First-principles data

Calculations on an In atom (bonded to 4 O; to 5 O without the defect; 2.22 Å from the defect) at an O vacancy holding one H (charge +1; as H on metal; the missing O was bonded to 1 In, 1 Ga and 2 Zn; nearest metals Ga at 1.9 Å, In at 2.2 Å, Zn at 2.3 Å, Zn at 2.5 Å and Zn at 3.6 Å) in InGaZnO4 (amorphous, quench rate = 270 K/ps) with r2SCAN meta-GGA (remark: not checked against measurements; a learned potential made the glass; includes a lasting rearrangement of the glass; without the cell's charged background, about 0.2 eV higher per unit of positive charge; with the core hole its sign may differ) yield an initial-state ΔBE(In 1s) vs. the In mean in the defect-free film of 0.58 eV and an initial-state In 1s core-level shift (CLS) from the same atom's binding energy in the pristine structure of 0.43 eV.
With rev-vdW-DF2, we obtain for iodine transfer to the surface (TiI4* → TiI3* + I*) on Si-terminated C54-TiSi2(111) with an initial Cl adatom density of 10.3 nm⁻² (1.36 nm² cell) (remark: this method missed its lab check on clean surfaces' barriers; the layer has a lower arrangement that the search missed; the surface itself rearranges; counts from the reactant's rearranged layer; the top may be too high, as its layer is in a higher form than the reactant's; may include a further rebuilding of the surface; it binds differently on the clean surface; the clean surface's value is doubtful) a coverage-induced shift of the transition-state energy from its clean-surface value, both relative to the gas phase of 2.30 eV.